Q: What does r²SCAN give for a magnesium–silicon defect pair (Mg_In–Si_In) in zinc-blende indium phosphide (defect charge of 0)?
A: The Bader charge on a single P atom at 1.3 Å from the defect centre is -1.23 e, the ⟨q_Bader⟩ over 2 P atoms at 3.1 Å from the defect centre is -1.02 e, the ⟨q_Bader⟩ over 2 P atoms at 3.3 Å from the defect centre is -1.05 e, the ⟨q_Bader⟩ over 4 In atoms at 3.5 Å from the defect centre is 0.82 e, the Bader charge on a single P atom at 4.2 Å from the defect centre is -1.03 e and the Bader charge on a single P atom at 4.4 Å from the defect centre is -1.05 e.